Crystal  Space group  System  Method  Remark  Result
FrCuCl3  C2/c  neutral Cl vacancy (5-fold site), 30-atom cell  r²SCAN+D3(BJ)  -  net spin moment of the cell 5 μB; largest spin moment on one atom 0.574 μB
AgCaAsO4  Cmcm  neutral As-on-Ag antisite, 28-atom simulation cell  r²SCAN+D4  -  net spin moment of the cell 2 μB; largest spin moment on one atom 0.689 μB
Zn2MgO3  Amm2  neutral vacancy on the Mg sublattice (site 2 of 2), 24-atom simulation cell  MS-PBEl  -  net spin moment of the cell 1.999 μB; largest spin moment on one atom 0.387 μB
Cd6SSe3Te2  Pm  Sb substituting for Te (site 1 of 2), 1 in 8  r²SCAN+D3(BJ)  doubtful  net spin moment of the cell 1 μB; largest spin moment on one atom 0.214 μB
MnRbO6I  P312  neutral interstitial Mn, 27-atom simulation cell  PBEsol  doubtful: the moment doesn't fit the electron count, so bands are partly filled on this k-mesh  net spin moment of the cell 15.34 μB; largest spin moment on one atom 3.628 μB
Ca3InN3  Cmcm  neutral N interstitial, 28-atom cell  AM05  -  net spin moment of the cell 1 μB
MgInGaO4  Imma  Zn substituting for In, 1 in 4  r2SCAN  -  net spin moment of the cell 0.999 μB; largest spin moment on one atom 0.173 μB
BiLaO4  P21/c  F substituting for O (site 4 of 4), 1 out of 16  r2SCAN  doubtful: the moment doesn't fit the electron count, so bands are partly filled on this k-mesh  net spin moment of the cell 0.502 μB; largest spin moment on one atom 0.075 μB
3R-molybdenum disulfide  -  Bi substituting for Mo, 1 out of 12  r2SCAN  -  net spin moment of the cell 1 μB; largest spin moment on one atom 0.220 μB
VZnO3  Cmcm  N substituting for O (4-fold site), 1 out of 18  PBEsol+SOC  -  net spin moment of the cell 4.998 μB; largest spin moment on one atom 0.979 μB; largest orbital moment on one atom, in size 0.024 μB
NaCl-type strontium oxide  -  W substituting for Sr, 1 out of 16  PBEsol  -  net spin moment of the cell 2 μB; largest spin moment on one atom 1.131 μB
AlCoBe4  F-43m  neutral vacancy on the Co sublattice, 48-atom simulation cell  PBEsol  doubtful: the moment doesn't fit the electron count, so bands are partly filled on this k-mesh  net spin moment of the cell 0.551 μB; largest spin moment on one atom 0.073 μB